1. surface step CpIr(cod)* → Ir(cyclo[CCHCHCHCH])(cod)* + H* on the Ir(111) surface, cod: 1,5-cyclooctadiene: harmonic transition-state theory on r2SCAN+rVV10//rev-vdW-DF2 (remark: the same calculation in rev-vdW-DF2 missed its lab check on barriers; an adsorbate's ring lies on the surface, and has nearly left its metal; the barrier may be too low, as DFT didn't follow the whole path) log10 of the backward rate constant in s⁻¹ (300 °C, per site at unit coverages) -14.2